With HSEsol, we obtain for a neutral missing tellurium atom (V_Te) (next to 3 Sb) in a sheet of ScSbSe2Te (30-atom cell) (remark: doubtful) an ionisation energy of 5.15 eV.

With HSE06 hybrid DFT, we obtain for tellurium at the indium position (Te_In) in indium disilicate in C2/m (1 in 10) (remark: doubtful: a missing or small moment may come from starting with too little spin, or none) an energy of substitution of 4.92 eV.

With r2SCAN meta-GGA, we obtain for UCuC2 in P4/nmm a magnetization M of 0.26 Bohr magnetons per atom.

With optB88-vdW, we obtain for the (110) surface of Ti4CN3 in P2/c (7.6 Å film) a density of states within about 0.2 eV of the Fermi energy of 0.288 states/eV per atom.

Calculations on a neutral interstitial nitrogen atom (N_i) in SnSc8Sb5 in I-4 (28-atom cell) with r²SCAN+rVV10+SOC yield a density of states within about 0.4 eV of the Fermi energy of 0.805 states/eV per atom.

With r2SCAN meta-GGA, we obtain for a neutral Mg vacancy in MgScCu2Ga2 in P-3m1 (36-atom cell, from the pure elements) a formation energy of 1.98 eV.

Calculations on Co5Hf4Y in P4/mmm with MACE-MPA-0 (machine-learned potential) yield an elastic stiffness c44 of 42.07 GPa, a polycrystalline Poisson's ratio ν (Hill average) of 0.320, a polycrystalline longitudinal sound velocity of 4.136 km/s, a vt (polycrystal) of 2.127 km/s and a θD from elastic constants of 280.1 K.

Calculations on phosphorus at the arsenic position (P_As) in Pd3As in P1 (1 in 8) with HSE06 hybrid DFT yield a density of states within about 0.4 eV of the Fermi energy of 0.323 states/eV per atom.

With r²SCAN+SOC, we obtain for a ZnAu2Y3(110) slab in P4/mmm (10.1 Å film) a density of states within about 0.2 eV of the Fermi energy of 0.678 states/eV per atom.

Calculations on nickel at the palladium position (Ni_Pd) in Al3Pd2Ba in P6/mmm (1 in 12) with HSE06 hybrid DFT yield an energy of substitution of 1.15 eV.

Calculations on gadolinium at the tantalum position (Gd_Ta) (site 1 of 2) in 6R-tantalum disulfide in R3m (1 in 8) with rVV10 yield an a-axis lattice constant of 3.463 Å, a c lattice constant of 35.75 Å, an average distance from the impurity site to the 6 nearest atoms of 2.649 Å and a volumetric strain based on volume per atom of 4.045 %.

Calculations on Zr6ON3 in R3 with r2SCAN meta-GGA yield a formation energy from the elements of -1.82 eV per atom.

Calculations on In5Ir in Pmma with HSE06 hybrid DFT yield a density of states within about 0.4 eV of the Fermi energy of 0.296 states/eV per atom.

With r2SCAN meta-GGA, we obtain for an ordered YTe0.5S0.5(11-20) slab in R3m (9.9 Å film) a surface energy γ of 1.03 J/m^2.

Calculations on Sn3Ge8C3 in Cm with HISS yield a density of states within about 0.4 eV of the Fermi energy of 0.061 states/eV per atom.

Calculations on a rubidium calcium chloride(101) slab in P4/mbm (6.5 Å film) with HSE06 hybrid DFT yield a surface energy γ of 0.22 J/m^2.